compound & space group & case & experimental value & method & remark & result \\
\hline
La$_2$ScTiO$_6$(010) & P2$_1$/c, #14 & slab thickness = 8.5 Å & - & MACE-MPA-0 (machine-learned potential) & - & surface energy 0.88 J/m2 \\
MoAs$_2$(010) & C2/m, #12 & slab thickness = 8.2 Å & bulk MoAs2 (C2/m): band gap 0 eV (a metal, no gap) & DFT-HSE06 & - & calculated band gap 0.00 eV \\
U$_2$Co$_2$Sn & P4/mbm, #127 & - & - & MS0 & doubtful & net magnetic moment 0.29 μB/atom \\
Lu$_2$TlF$_7$(100) & Cmmm, #65 & slab thickness = 3.4 Å & - & r²SCAN+SOC & doubtful: it includes the strain energy of another functional's geometry & surface energy 0.56 J/m2 \\
Cd$_3$ZnS$_2$Te$_2$ & Pm, #6 & point defect I$_{\mathrm{S}}$ (next to 4 Cd), 1 out of 8 & - & DFT-PBEsol & - & substitution energy 1.14 eV \\
Ba$_2$MoO$_4$ & I4/mmm, #139 & point defect V$_{\mathrm{Mo}}^{0}$, periodic cell with 35 atoms & - & PBEsol+DMFT & - & largest lasting moment of a d shell in the paramagnet 0.480 μB; largest instantaneous moment of a d shell 1.637 μB \\
TiCoAl(100) & Cmcm, #63 & slab thickness = 7.7 Å & - & DFT-HSE06 & - & calculated band gap 0.00 eV \\
CaTaN$_2$(11-20) & R-3m, #166 & slab thickness = 9.4 Å & - & MVS & - & calculated band gap 0.00 eV \\
W$_3$Mo$_3$RuIr & R3, #146 & point defect Ru$_{\mathrm{Ir}}^{0}$, pure-element reservoirs, 32-atom supercell & - & PET-MAD-S 1.6 (machine-learned potential) & - & formation energy 0.61 eV \\
CrCo$_2$Zn$_2$ & I4/mmm, #139 & point defect Co$_{\mathrm{Cr}}^{0}$, periodic cell with 25 atoms & - & TM & - & density of states within about 0.4 eV of the Fermi level 0.794 states/eV per atom \\
LaZrCu(001) & Cmcm, #63 & slab thickness = 12.3 Å & - & r²SCAN+D3(BJ) & - & density of states within about 0.2 eV of the Fermi level 1.060 states/eV per atom \\
Pb$_4$SSe$_2$Te(110) & P4/mmm, #123 & slab thickness = 6.2 Å & - & DFT-HSE06 & - & electron affinity 2.98 eV \\
V$_5$Ni & Cmmm, #65 & - & - & MEAM (force field) & - & shear modulus (Hill average) 73.68 GPa; Young's modulus (Hill average) 194.0 GPa; Poisson's ratio (Hill average) 0.317; longitudinal speed of sound in a polycrystal 6.461 km/s; transverse speed of sound in a polycrystal 3.346 km/s; elastic Debye temperature 472.1 K \\
SnPtS$_2$Se$_2$ & C2/m, #12 & nanosheet, 2-layer & - & HSE06+D3 & doubtful & calculated smallest direct gap 2.063 eV \\
Ta$_5$MoMn$_2$Ga$_4$C$_4$ & Cm, #8 & near pair & - & PET-OMat-S (machine-learned potential) & - & interaction energy of the pair (negative for attraction) -0.002 eV \\
Mg$_2$Cd$_2$S$_3$Te(11-20) & R3m, #160 & slab thickness = 8.4 Å & - & DFT-r2SCAN & - & surface energy 0.41 J/m2 \\